DFT results

formula	symmetry	system	theory	remark	result
KTaWO6	R3m	-	DFT-r2SCAN	-	energy of formation -2.63 eV per atom
PuPb3	Pm-3m	-	DFT-r2SCAN	-	net moment 0.00 μB per atom
marcasite-type RuP2	Pnnm	(101) surface	DFT-r2SCAN	-	surface energy 1.63 J/m²
ordered AgIn0.75Al0.25Se2O8	#12	(2 0 -1) facet	DFT-r2SCAN	-	surface energy 0.29 J/m²
CuGdLiTe4	#129	-	r2SCAN+rVV10	-	volume 26.1 Å³ per atom
ordered Mg0.8Hg0.2S	#160	(11-20) facet	r2SCAN+rVV10	-	ionization potential 6.03 eV
AuSrSi3	#107	-	DFT-r2SCAN	-	volume 19.4 Å³ per atom
LaTlP2Se6	#14	-	DFT-r2SCAN	-	volume 27.8 Å³ per atom
β-Ni2ThP2	-	-	DFT-r2SCAN	-	net moment 0.00 μB per atom
Gd4O4Se3	Amm2	-	DFT-r2SCAN	-	energy of formation -3.04 eV per atom
Bi3AsTe3S3	R3m	-	r2SCAN+rVV10	-	volume 28.8 Å³ per atom
Co19Si8B4	C2	(100) surface	DFT-r2SCAN	-	work function 4.81 eV
Hf3TaGa2	Fmm2	(111) surface	the study of a molecule's splitting in DFT (r2SCAN, on a path from the gas that only a learned potential relaxed)	on the second side of (111)	barrier to splitting gaseous H2 in r2SCAN 0 eV
ThBa2S4	#122	-	DFT-r2SCAN	-	volume 26.8 Å³ per atom
AgMg2InS4	Cm	(31-3) surface	DFT-r2SCAN	-	surface energy 0.56 J/m²
Y2PdZn16	R3m	-	DFT-r2SCAN	-	volume 15.5 Å³ per atom